r²SCAN+rVV10 predicts that BiHg4Se2Cl5 in P21/c has a density of 6.47 g/cm³, an energy above competing phases of -3 meV/atom and a cohesive energy of 2.22 eV/atom.